Q: What does r²SCAN give for CuFe4AlS8 [P-4, tetragonal]?
A: The mass density is 3.35 g cm⁻³, the energy relative to competing phases is 47 meV/atom, the E_coh per atom is 4.18 eV per atom and the density of states at the Fermi level is 0.04 per eV per atom.